DFT results

compound; space group; case; theory; result
Na2LiGe3SeS5; P-1, No. 2; -; HSEsol; calculated E_gap 2.66 eV
Cu15Zn2Ga8Al7Te32; P1, No. 1; without spin polarization; HSEsol; calculated E_gap 1.60 eV
LuBi3O6; P-1, No. 2; -; r²SCAN+U; "modulus of rigidity (G) 18 GPa; Young's modulus 46 GPa"
BiMgTaO6; P-421m, No. 113; -; r²SCAN; heat of formation -2.24 eV/atom